YSnO2N in P6_3cm, #185 | r2SCAN | mean atomic volume 13.7 Å³ per atom
Hf2Ti4N3S3 in C2/c, #15 | r2SCAN | calculated band gap in the presence of spin-orbit coupling 0.00 eV
Nd2ZrSe5 in Pnma, #62 | r2SCAN | stiffness matrix element C44 45.3 GPa | stiffness matrix element C55 34.7 GPa | stiffness matrix element C66 41.7 GPa
Na2Ag(CO3)2 in P21/c | r2SCAN | convex hull distance ΔE_hull 0.0 meV per atom | cohesion energy 4.85 eV per atom | ρ 3.29 g/cm³